| Formula | Space group | System | Method | Remark | Result |
|---|---|---|---|---|---|
| alpha-Al2O3 | - | osmium incorporated on the aluminum sublattice (Os_Al), μ_tot(q = -2) = 1 μB, μ_tot(q = -3) = 0 μB | HSE06 | one charge is never the lowest (negative U) | ΔQ (-2/-3) 6.90 amu^½ Å; maximum ionic displacement between the -2 and -3 charge states 0.77 Å |
| methylated amorphous SiO2 (a model of SiOCH), with 2.8 Si-CH3 and 1.4 OH per nm² | - | reaction O-H* + HfCp(OMe)3 → O-Hf(C5H5)(OMe)2* + MeOH (HfCp(OMe)3 = (cyclopentadienyl)trimethoxohafnium), 1.45 nm² cell | r2SCAN+rVV10 | this method missed its lab check on barriers; one patch of a glass that a learned potential made; the slab may have a lower form | reaction barrier from the adsorbed state 0.29 eV; energy of the transition state with respect to the separated reactants -0.84 eV |
| Ta2C | P-3m1, no. 164 | molybdenum diffusing by the vacancy mechanism, at a Ta lattice site with a paired Ta vacancy, rich limits bounded by the pure elements or by spontaneously forming vacancies, no competing compounds included | PBEsol on r2SCAN geometries | the same calculation in r2SCAN missed its lab check; diffusion in real samples may be far faster | activation energy of diffusion with equilibrium vacancies, Ta-rich 8.95 eV; activation energy of diffusion with equilibrium vacancies, C-rich 7.95 eV |
| low-density non-crystalline InGaZnO4 (mass density 5.53 g/cm³) | - | O atom (of a hydroxyl; neighbours Zn at 2.03 Å (which has 4 O), Zn at 2.05 Å (4 O), In at 2.47 Å (6 O); H at 0.968 Å; 0.97 Å from the defect) at interstitial H (charge +1; as a hydroxyl; nearest metals Zn at 2.5 Å, Zn at 2.5 Å, In at 2.8 Å, Zn at 3.4 Å and In at 3.5 Å) | r2SCAN | not checked against measurements; a learned potential made the glass; without the cell's charged background, about 0.2 eV higher per unit of positive charge; with the core hole its sign may differ | initial-state contribution to the O 1s binding energy shift from the average over O atoms in the defect-free film 0.98 eV; initial-state O 1s core-level binding energy shift relative to the same atom in the defect-free structure 2.10 eV |
| monoclinic (P21/c) Hf0.5Zr0.5O2 with La on 6.25% of the cation sites, Ge on 3.12% of the cation sites and compensating vacancies on 1.56% of the O sites | - | stress-free, one quasi-random Zr15Hf14La2GeO63 cell | LDA | not checked against measurements | total energy difference with respect to the polar Pca2_1 polymorph -21.3 meV per formula unit |
| TiN(001)/monoclinic HfO2(010)/TiN(001) capacitor with excess oxygen (3.7 atoms/nm²) | - | O atom (bonded to 1 Ti at 1.97 Å and 3 Hf at 2.10 to 2.82 Å; 3.1 Å from the defect's centre; 2.1 Å into the monoclinic HfO2(010) from the electrode's outer plane) at an N vacancy (in the electrode's outer plane) in a stack | LAK ΔSCF on r2SCAN geometries | atoms' shifts narrowly missed their lab check; one small model of the interface; the oxide's binding energies are probably too high | binding energy of the oxygen 1s core level from the Fermi energy, calibrated using one experimental line 530.52 eV |
| ordered Hf0.5Zr0.5O2 | Pc, no. 7 | complex formed by aluminum incorporated on the zirconium sublattice and a vacancy on the oxygen sublattice (Al_Zr–V_O), polar orthorhombic phase, Hf and Zr in alternate (001) planes, charge -1, on the O site with 2 Hf at 2.12 to 2.24 Å and 2 Zr at 2.15 to 2.26 Å, atom: O with 1 Al at 1.94 Å, 2 Hf at 2.05 to 2.24 Å and 1 Zr at 2.59 Å, 1.9 Å from the defect | r2SCAN | the vacancy's electrons may be shared out unevenly | ground-state q_Bader(O) -1.44 e; Δq_Bader(O) relative to the pristine bulk -0.10 e |
| regular hafnium-oxygen bond near the interface of amorphous HfO2 on amorphous InGa3Zn2O8 | - | 3.0 Å into the amorphous HfO2 from interface 1, total charge 0, reaction: Hf-O + H2O → Hf-OH + H-O | HSE06 + transition-state theory with a kT/h prefactor | one path at one site in one model; a route with other bond changes is lower; an end point may not be fully relaxed; may include a change elsewhere in the stack; the products have a lower arrangement; not checked against measurements | log10(k_reverse [s⁻¹]) at 125 °C, incl. ZPE 3.8; log10(k_reverse [s⁻¹]) at 400 °C, incl. ZPE 7.8 |